Computed values

reaction Ru(cymene)(chd)* + O* → Ru(cymene)* + cyclo[CH(O)CH2CH2CHCHCH]* on Ru(10-15) precovered with 5.9 O per nm², 1.69 nm² cell, chd: 1,3-cyclohexadiene, cymene: p-cymene by r2SCAN+rVV10//rev-vdW-DF2 (remark: the same calculation in rev-vdW-DF2 missed its lab check on clean surfaces' barriers; the barrier may be far too high, as the path may not begin at the reactant's lowest pose; the layer rearranges into a higher form than its reference, and a lower one may exist; the search may have missed a lower arrangement of the layer; a lower path, on which other bonds change too, may exist; the clean surface was searched harder than the layer; an earlier saddle may be higher; the clean surface's cell may differ in width; the clean surface's value is doubtful) -> energy of the transition state less that on the clean surface, both relative to the gas 4.39 eV
reaction IrCp(CO)2* → Ir(CO)2* + (Cp)* on Ir(211) precovered with 7.7 NH per nm², supercell area of 1.82 nm² by RPBE//rev-vdW-DF2 (remark: the barrier may be too high, as the path starts above the reactants' lowest state; the clean surface's value is doubtful) -> energy of the transition state less that on the clean surface, both relative to the gas 3.30 eV